With r²SCAN+D3(BJ), we obtain for HfNb2O4 (space group I41/amd) (on the lattice of HfV2O4) a DOS near E_F (about ±0.4 eV) of 0.260 states/eV per atom. With DFT (PBEsol), we obtain for intermetallic Sc6CoRu3Ni2 (space group I4mm, tetragonal) a DOS near E_F (about ±0.4 eV) of 0.464 states/eV per atom, a G_Hill of 64.68 GPa, an E_VRH of 167.8 GPa, a frequency of the highest optical mode at Γ in the computed cell of 313.0 cm⁻¹, a Sc3Ru2Ni–Sc3Co2Ni mixing energy (P4/mmm endmembers as reference) of -6.913 meV per atom and a Voigt-Reuss-Hill Poisson ratio ν_VRH of 0.297. Calculations on iridium ruthenium nickel silicide (IrRuNi2Si2) (space group P4mm, tetragonal) with r2SCAN meta-GGA (remark: doubtful: the cells may be in different spin or electronic states, so their differences needn't come from the stated change) yield a DOS near E_F (about ±0.4 eV) of 0.653 states/eV per atom and a frequency of the highest optical mode at Γ in the computed cell of 436.3 cm⁻¹. Calculations on TiV2C2N (space group C2, monoclinic) with DFT (PBEsol) (remark: doubtful: it relaxed to a cell whose proportions differ from the given one's by over 8%) yield a DOS near E_F (about ±0.4 eV) of 0.540 states/eV per atom, a frequency of the highest optical mode at Γ in the computed cell of 728.7 cm⁻¹ and a Ti3C2N–V3C2N mixing energy (Immm endmembers as reference) of 11.54 meV per atom. With DFT-LDA, we obtain for La3SbBiAs (space group C2/c, monoclinic) (under 0.5 GPa pressure) a DOS near E_F (about ±0.4 eV) of 0.208 states/eV per atom. With DFT-LDA, we obtain for W4Mo2C3Si3 (space group P3m1) a DOS near E_F (about ±0.4 eV) of 0.440 states/eV per atom. Calculations on intermetallic Nb2RuAl3 (space group P6_3/mmc, hexagonal) with MS1 yield a DOS near E_F (about ±0.4 eV) of 0.637 states/eV per atom. Calculations on intermetallic ZrCuSn (space group P-6m2, hexagonal) (with the lattice vectors of ZrCuGa) with SCAN yield a DOS near E_F (about ±0.4 eV) of 0.420 states/eV per atom. Calculations on intermetallic PdGaSn (space group F-43m, cubic) with AM05 yield a DOS near E_F (about ±0.4 eV) of 0.355 states/eV per atom. Calculations on ordered Mg2.5Cd0.5Pt2Au (space group I4/mmm, tetragonal) with DFT-LDA yield a DOS near E_F (about ±0.4 eV) of 0.244 states/eV per atom. Calculations on zirconium scandium carbide (Zr4Sc2C3) (space group C2/m, monoclinic) with HISS yield a DOS near E_F (about ±0.4 eV) of 0.424 states/eV per atom, a G_Hill of 68.19 GPa, an E_VRH of 171.8 GPa, a frequency of the highest optical mode at Γ in the computed cell of 600.2 cm⁻¹, a Sc2C–Zr2C mixing energy (R-3m endmembers as reference) of 19.46 meV per atom and a Voigt-Reuss-Hill Poisson ratio ν_VRH of 0.259. With r²SCAN+D3(BJ)-ATM, we obtain for Ga4AlBN2As4 (space group Cm, monoclinic) a DOS near E_F (about ±0.4 eV) of 0.066 states/eV per atom and a Ga2AlNAs2–Ga2BNAs2 mixing energy (P3m1 endmembers as reference) of 20.26 meV per atom. With GFN1-xTB (tight binding), we obtain for Nb4S3Se5 (space group P3m1) a DOS near E_F (about ±0.4 eV) of 1.115 states/eV per atom. With HISS, we obtain for NbAl5 (space group R-3c) a DOS near E_F (about ±0.4 eV) of 0.194 states/eV per atom. With r²SCAN+SOC, we obtain for ZrGeSb (space group P4/nmm, tetragonal) a DOS near E_F (about ±0.4 eV) of 0.331 states/eV per atom. With SOGGA11, we obtain for LaLuAg2Cu2Zn6 (space group Imm2, orthorhombic) (ε_biax = -0.8% in the (010) plane) a DOS near E_F (about ±0.4 eV) of 0.460 states/eV per atom. With DFT (PBEsol), we obtain for HfRh2Ga (space group I4/mmm) a DOS near E_F (about ±0.4 eV) of 0.559 states/eV per atom and a frequency of the highest optical mode at Γ in the computed cell of 207.4 cm⁻¹. With r2SCAN meta-GGA, we obtain for intermetallic Nb3Au (space group Pm-3n, cubic) a DOS near E_F (about ±0.4 eV) of 1.138 states/eV per atom, a G_Hill of 66.10 GPa, an E_VRH of 178.1 GPa, an elastic constant C11 of 355.4 GPa, an elastic constant C12 of 113.6 GPa and an elastic constant C44 of 43.07 GPa. With SCAN, we obtain for cobalt nickel silicide (CoNi3Si8) (space group Pm-3m, cubic) (uniaxial strain ∥ [110]: -2.25%, transverse dimensions constant) a DOS near E_F (about ±0.4 eV) of 0.143 states/eV per atom. With HSE06 hybrid DFT, we obtain for intermetallic CaMgAu2Zn (space group F222, orthorhombic) a DOS near E_F (about ±0.4 eV) of 0.363 states/eV per atom. Calculations on SnGePb4 (space group P3m1) with HSE06 hybrid DFT yield a DOS near E_F (about ±0.4 eV) of 0.201 states/eV per atom, a G_Hill of 12.23 GPa, an E_VRH of 32.80 GPa, an elastic constant C11 of 51.03 GPa, an elastic constant C12 of 21.86 GPa and an elastic constant C13 of 27.57 GPa. With HSE06 hybrid DFT, we obtain for CaLaRu4P4 (space group Cmmm) a DOS near E_F (about ±0.4 eV) of 0.257 states/eV per atom, a G_Hill of 85.05 GPa, an E_VRH of 201.5 GPa, a frequency of the highest optical mode at Γ in the computed cell of 415.4 cm⁻¹, a CaRu2P2–LaRu2P2 mixing energy (I4/mmm endmembers as reference) of 7.308 meV per atom and a Voigt-Reuss-Hill Poisson ratio ν_VRH of 0.184. With DFT-LDA, we obtain for Ca2Co4B4ON (space group Cmmm, orthorhombic) (uniaxial [100] strain of -2.4%) a DOS near E_F (about ±0.4 eV) of 0.517 states/eV per atom. Calculations on palladium telluride (Pd4Te) (space group P-42_1c, tetragonal) with HSE12 yield a DOS near E_F (about ±0.4 eV) of 0.284 states/eV per atom.